First-principles data

crystal & system & functional & remark & result \\
\hline
gaseous IO & name: iodine monoxide & binary-encounter-Bethe (BEB) theory on Hartree-Fock orbitals with an ωB97M-V threshold & not checked against measurements & peak total electron-impact ionisation cross-section 5.92 Å²; electron energy at the peak of the ionisation cross section 68 eV \\
gaseous AlCl(NH2) & name: amidochloroaluminium & binary-encounter-Bethe (BEB) theory on Hartree-Fock orbitals with an ωB97M-V threshold & not checked against measurements & peak total electron-impact ionisation cross-section 8.79 Å²; electron energy at the peak of the ionisation cross section 66 eV \\
gaseous NCO & name: the neutral radical of the isocyanato ligand & binary-encounter-Bethe (BEB) theory on Hartree-Fock orbitals with an ωB97M-V threshold & - & peak total electron-impact ionisation cross-section 3.90 Å² \\
gaseous HfCl(NH2) & name: amidochlorohafnium & binary-encounter-Bethe (BEB) theory on Hartree-Fock orbitals with an ωB97M-V threshold & not checked against measurements; Hartree-Fock's electronic state may differ from DFT's; the spin-orbit correction may lower a closed shell slightly too much & peak total electron-impact ionisation cross-section 10.8 Å²; electron energy at the peak of the ionisation cross section 64 eV \\
gaseous SnMe(OMe)3 & name: trimethoxo(methyl)tin & binary-encounter-Bethe (BEB) theory on Hartree-Fock orbitals with an ωB97M-V threshold & not checked against measurements & peak total electron-impact ionisation cross-section 19.4 Å²; electron energy at the peak of the ionisation cross section 81 eV \\
gaseous YF2 & name: yttrium difluoride & binary-encounter-Bethe (BEB) theory on Hartree-Fock orbitals with an ωB97M-V threshold & not checked against measurements; Hartree-Fock's electronic state may differ from DFT's & peak total electron-impact ionisation cross-section 6.14 Å²; electron energy at the peak of the ionisation cross section 86 eV \\
gaseous LaMe & name: methyllanthanum & binary-encounter-Bethe (BEB) theory on Hartree-Fock orbitals with an ωB97M-V threshold & not checked against measurements; its ionization threshold is unsure; Hartree-Fock's electronic state may differ from DFT's & peak total electron-impact ionisation cross-section 11.8 Å²; electron energy at the peak of the ionisation cross section 46 eV \\
gaseous SnH2Me & name: dihydrido(methyl)tin & binary-encounter-Bethe (BEB) theory on Hartree-Fock orbitals with an ωB97M-V threshold & not checked against measurements & peak total electron-impact ionisation cross-section 8.20 Å²; electron energy at the peak of the ionisation cross section 58 eV \\
gaseous ZrCl(NH2)3 & name: triamidochlorozirconium & binary-encounter-Bethe (BEB) theory on Hartree-Fock orbitals with an ωB97M-V threshold & not checked against measurements; Hartree-Fock's electronic state may differ from DFT's & peak total electron-impact ionisation cross-section 14.9 Å²; electron energy at the peak of the ionisation cross section 76 eV \\
gaseous AlMe2(nBu) & name: butyldimethylaluminium & binary-encounter-Bethe (BEB) theory on Hartree-Fock orbitals with an ωB97M-V threshold & not checked against measurements & peak total electron-impact ionisation cross-section 19.8 Å²; electron energy at the peak of the ionisation cross section 71 eV \\
gaseous NiCl2(NHMe2) & name: dichloro(dimethylamine)nickel & binary-encounter-Bethe (BEB) theory on Hartree-Fock orbitals with an ωB97M-V threshold & not checked against measurements; its ionization threshold is unsure; Hartree-Fock's electronic state may differ from DFT's & peak total electron-impact ionisation cross-section 16.3 Å²; electron energy at the peak of the ionisation cross section 78 eV \\
gaseous GeMe2Br2 & name: dibromodimethylgermane & binary-encounter-Bethe (BEB) theory on Hartree-Fock orbitals with an ωB97M-V threshold & not checked against measurements & peak total electron-impact ionisation cross-section 16.8 Å²; electron energy at the peak of the ionisation cross section 65 eV \\
gaseous OsCl & name: osmium monochloride & binary-encounter-Bethe (BEB) theory on Hartree-Fock orbitals with an ωB97M-V threshold & not checked against measurements; its ionization threshold is unsure; Hartree-Fock's electronic state may differ from DFT's & peak total electron-impact ionisation cross-section 9.01 Å²; electron energy at the peak of the ionisation cross section 68 eV \\
gaseous PbMe & name: methyllead & binary-encounter-Bethe (BEB) theory on Hartree-Fock orbitals with an ωB97M-V threshold & not checked against measurements; too low, as an outer core shell is left out & peak total electron-impact ionisation cross-section 8.28 Å²; electron energy at the peak of the ionisation cross section 52 eV \\
gaseous SiH2Ph & name: dihydrido(phenyl)silicon & binary-encounter-Bethe (BEB) theory on Hartree-Fock orbitals with an ωB97M-V threshold & not checked against measurements & peak total electron-impact ionisation cross-section 16.4 Å²; electron energy at the peak of the ionisation cross section 70 eV \\
gaseous ZrCl2(OMe) & name: dichloro(methoxo)zirconium & binary-encounter-Bethe (BEB) theory on Hartree-Fock orbitals with an ωB97M-V threshold & not checked against measurements; Hartree-Fock's electronic state may differ from DFT's & peak total electron-impact ionisation cross-section 14.5 Å²; electron energy at the peak of the ionisation cross section 74 eV \\
gaseous Zr(SiH3)Cl3 & name: trichloro(silyl)zirconium & binary-encounter-Bethe (BEB) theory on Hartree-Fock orbitals with an ωB97M-V threshold & not checked against measurements; Hartree-Fock's electronic state may differ from DFT's & peak total electron-impact ionisation cross-section 16.9 Å²; electron energy at the peak of the ionisation cross section 68 eV \\
gaseous Zn(NEtMe)2 & name: bis(ethylmethylamido)zinc & binary-encounter-Bethe (BEB) theory on Hartree-Fock orbitals with an ωB97M-V threshold & not checked against measurements & peak total electron-impact ionisation cross-section 23.8 Å²; electron energy at the peak of the ionisation cross section 78 eV \\
gaseous ScF & name: scandium monofluoride & binary-encounter-Bethe (BEB) theory on Hartree-Fock orbitals with an ωB97M-V threshold & not checked against measurements; its ionization threshold is unsure; Hartree-Fock's electronic state may differ from DFT's; spin-contaminated & peak total electron-impact ionisation cross-section 5.18 Å²; electron energy at the peak of the ionisation cross section 67 eV \\
gaseous AlH2(PH3) & name: dihydrido(phosphine)aluminium & binary-encounter-Bethe (BEB) theory on Hartree-Fock orbitals with an ωB97M-V threshold & not checked against measurements & peak total electron-impact ionisation cross-section 9.52 Å²; electron energy at the peak of the ionisation cross section 53 eV \\
gaseous PH2Me & name: methylphosphine & binary-encounter-Bethe (BEB) theory on Hartree-Fock orbitals with an ωB97M-V threshold & not checked against measurements & peak total electron-impact ionisation cross-section 7.38 Å²; electron energy at the peak of the ionisation cross section 65 eV \\
gaseous SiCl2(NCMe) & name: (acetonitrile)dichlorosilicon & binary-encounter-Bethe (BEB) theory on Hartree-Fock orbitals with an ωB97M-V threshold & not checked against measurements & peak total electron-impact ionisation cross-section 15.8 Å²; electron energy at the peak of the ionisation cross section 68 eV \\
gaseous SnEt2Cl & name: chlorodiethyltin & binary-encounter-Bethe (BEB) theory on Hartree-Fock orbitals with an ωB97M-V threshold & not checked against measurements & peak total electron-impact ionisation cross-section 18.3 Å²; electron energy at the peak of the ionisation cross section 68 eV \\
gaseous CHBr & name: bromomethylene & binary-encounter-Bethe (BEB) theory on Hartree-Fock orbitals with an ωB97M-V threshold & not checked against measurements; a ground state's spin is unsure & peak total electron-impact ionisation cross-section 6.32 Å²; electron energy at the peak of the ionisation cross section 66 eV \\
gaseous CrH2 & name: chromium dihydride & binary-encounter-Bethe (BEB) theory on Hartree-Fock orbitals with an ωB97M-V threshold & not checked against measurements; its ionization threshold is unsure; Hartree-Fock's electronic state may differ from DFT's & peak total electron-impact ionisation cross-section 5.32 Å²; electron energy at the peak of the ionisation cross section 60 eV \\
gaseous IrMeCl & name: chloro(methyl)iridium & binary-encounter-Bethe (BEB) theory on Hartree-Fock orbitals with an ωB97M-V threshold & not checked against measurements; its ionization threshold is unsure; Hartree-Fock's electronic state may differ from DFT's; a ground state's spin is unsure & peak total electron-impact ionisation cross-section 12.0 Å²; electron energy at the peak of the ionisation cross section 73 eV \\
gaseous MgCl(OH) & name: chloro(hydroxo)magnesium & binary-encounter-Bethe (BEB) theory on Hartree-Fock orbitals with an ωB97M-V threshold & not checked against measurements & peak total electron-impact ionisation cross-section 7.75 Å²; electron energy at the peak of the ionisation cross section 69 eV \\
gaseous ZnMe2(thf) & name: dimethyl(tetrahydrofuran)zinc & binary-encounter-Bethe (BEB) theory on Hartree-Fock orbitals with an ωB97M-V threshold & not checked against measurements & peak total electron-impact ionisation cross-section 20.0 Å²; electron energy at the peak of the ionisation cross section 80 eV \\
gaseous CClI2 & name: chlorodiiodomethyl radical & binary-encounter-Bethe (BEB) theory on Hartree-Fock orbitals with an ωB97M-V threshold & not checked against measurements & peak total electron-impact ionisation cross-section 14.8 Å²; electron energy at the peak of the ionisation cross section 60 eV \\
gaseous CrI & name: chromium monoiodide & binary-encounter-Bethe (BEB) theory on Hartree-Fock orbitals with an ωB97M-V threshold & not checked against measurements; its ionization threshold is unsure; Hartree-Fock's electronic state may differ from DFT's & peak total electron-impact ionisation cross-section 9.64 Å²; electron energy at the peak of the ionisation cross section 52 eV \\
gaseous Ga(OAc)3 & name: tris(acetato)gallium & binary-encounter-Bethe (BEB) theory on Hartree-Fock orbitals with an ωB97M-V threshold & not checked against measurements & peak total electron-impact ionisation cross-section 22.9 Å²; electron energy at the peak of the ionisation cross section 92 eV \\
gaseous BCl3(NCMe) & name: (acetonitrile)trichloroboron & binary-encounter-Bethe (BEB) theory on Hartree-Fock orbitals with an ωB97M-V threshold & not checked against measurements & peak total electron-impact ionisation cross-section 17.1 Å²; electron energy at the peak of the ionisation cross section 72 eV \\